Computed values

compound & space group & method & absorption cross section per unit volume of a small sphere in water from 400 to 700 nm [μm²/μm³] & absorption cross section per unit volume of a small sphere in water from 700 to 1350 nm [μm²/μm³] \\
\hline
HfNiGa & P-62c & r2SCAN & 11 & 3.5 \\